First-principles data

Formula, Space group, Case, Method, Remark, Result
non-crystalline In–Ga–Zn oxide with [In]:[Ga]:[Zn] = 4:1:1, -, "In atom (bonded to 5 O; 2.61 Å from the defect) at an O vacancy holding one H (charge +1; as H on metal; the missing O was bonded to 2 In and 1 Ga; nearest metals Ga at 1.7 Å, In at 2.4 Å, In at 2.6 Å, In at 3.3 Å and In at 3.6 Å)", HSE06 on r2SCAN geometries, "such values missed their lab check, which had only other elements; a learned potential made the glass; the sign means little, as η is near 1", quadrupole coupling C_Q of ¹¹⁵In -236 MHz
[Pt(C2O4)2]²⁻(aq), -, "square planar, singlet, ligand bound by 4 carboxyl O; ligand, in any protonation state: oxalate", ωB97M-V/SMD//B3LYP-D4 with 12 explicit outer waters, -, total intrinsic atomic orbital charge on the outer waters -0.48 e
Re, P63/mmc, "decohesion between adjacent (10-11) planes, cleaved between atomic layers spaced 1.75 Å apart", r2SCAN, "not checked against measurements; in r2SCAN the structure is unstable, or nearly so, even before it's strained", "relaxed work of separation (both faces together, in the 1×1 cell) 7.21 J/m²; rigid work of separation (both faces together, unrelaxed) 7.41 J/m²; peak traction (in rigid separation) 48.6 GPa; opening at the peak traction 0.54 Å; rigid work of separation per broken bond 0.92 eV"
reaction 2 Al(C2H5)3(g) + 1/3 Ru3(CO)12(g) → RuAl2(s) + 6 C2H4(g) + 4 CO(g) + 3 H2(g), -, -, ωB97M(2) with measured sublimation enthalpies and rev-vdW-DF2's formation energy of the solid, the same calculation in ωB97M-V missed its lab check, reaction enthalpy at 298 K 5.47 eV